DFT results

Calculations on a neutral native Ru interstitial ($\mathrm{Ru_{i}}$) in rhombohedral Ru$_{3}$Te$_{8}$ (R$\bar{3}$, no. 148) (33-atom host supercell) with HSE06 yield a computed HOMO-LUMO energy gap ΔE$_{HL}$ of 0.000 eV. Calculations on the (100) surface plane of tetragonal Cs$_{2}$PbCl$_{2}$At$_{2}$ (I4/mmm, no. 139) (film 5.7 angstroms in thickness) with PBEsol yield a surface energy σ of 0.11 J/m^2. Calculations on the (100) surface plane of monoclinic TlHfS$_{2}$Cl (P2$_{1}$/m, no. 11) (film 16.0 angstroms in thickness) with HSE06 yield a computed bandgap of 2.50 eV. Calculations on the (010) surface plane of monoclinic Cd$_{4}$SSe$_{3}$ (C2/m, no. 12) (film 9.8 angstroms in thickness) with HSE06 (remark: doubtful: it includes the strain energy of another functional's geometry) yield a surface energy σ of 0.59 J/m^2. Calculations on a neutral missing In atom ($\mathrm{v_{In}}$) in tetragonal AgInGeSe$_{4}$ (I$\bar{4}$, no. 82) (35-atom host supercell) with PBEsol (remark: doubtful: this method may have relaxed the cell to another structure than the given one) yield a net magnetic moment of the simulation cell (spin only) of 0.467 μB and a largest local magnetic moment (spin contribution) of 0.072 μB. With HSE06, we obtain for Br incorporated on the Te sublattice ($\mathrm{Br_{Te}}$) (site 3 of 3) in monoclinic MgZn$_{2}$Te$_{3}$ (Cc, no. 9) (1 out of 18) a substitutional energy of 1.35 eV. Calculations on hexagonal Ta$_{3}$AlB$_{8}$ (P6/mmm, no. 191) with rSCAN (remark: doubtful: the average over energy may be far from the value at the Fermi level itself, and can even change the other way) yield a mean density of states in a window of roughly ±0.4 eV centred on E$_{F}$ of 0.227 states/eV per atom. With MACE-MPA-0 (machine-learned potential), we obtain for a neutral missing Pt atom ($\mathrm{v_{Pt}}$) in rhombohedral PtNi$_{3}$GeSi$_{3}$ (R3, no. 146) (32 atoms per supercell, pure elements as reference) a formation energy E$_{f}$ of 1.30 eV. With r2SCAN, we obtain for the (100) surface plane of orthorhombic perovskite SrNbO$_{3}$ (film 8.5 angstroms in thickness) a surface energy σ of 1.44 J/m^2. Calculations on the (110) surface plane of tetragonal Rh$_{5}$Cu (P4/mmm, no. 123) (film 5.7 angstroms in thickness) with SevenNet-0 (machine-learned potential) yield a surface energy σ of 1.85 J/m^2. Calculations on a neutral missing Sb atom ($\mathrm{v_{Sb}}$) in tetragonal AgCu$_{2}$SbTe$_{4}$ (I$\bar{4}$2m, no. 121) (40-atom host supercell) with r2SCAN yield a mean density of states in a window of roughly ±0.4 eV centred on E$_{F}$ of 0.464 states/eV per atom. Calculations on cubic VRu$_{3}$ (Pm$\bar{3}$m, no. 221) with PET-OMat-S (machine-learned potential) yield a lowest zone-centre optic mode frequency (negative when imaginary) of 129.7 cm⁻¹. Calculations on tetragonal MnFe$_{2}$Co$_{9}$ (P4/mmm, no. 123) with rVV10 (remark: doubtful: it includes the strain energy of another functional's geometry) yield an E$_{form}$ of 0.06 eV per atom. With r2SCAN, we obtain for a neutral missing Cr atom ($\mathrm{Va_{Cr}}$) in rhombohedral V$_{4}$Cr (R$\bar{3}$m, no. 166) (V-rich limit, 35-atom supercell) a formation energy E$_{f}$ of 2.71 eV. With HSE06, we obtain for As incorporated on the Sb sublattice ($\mathrm{As_{Sb}}$) (next to 3 Ga and 1 In) in orthorhombic InGa$_{3}$PSb$_{3}$ (Amm2, no. 38) (1 out of 12) a computed widest DOS gap near the Fermi level E$_{F}$ of 0.603 eV and a computed HOMO-LUMO energy gap ΔE$_{HL}$ of 0.603 eV. Calculations on tetragonal MgCdTe$_{2}$ (P4/mmm, no. 123) with LDA yield a mean density of states in a window of roughly ±0.4 eV centred on E$_{F}$ of 0.362 states/eV per atom.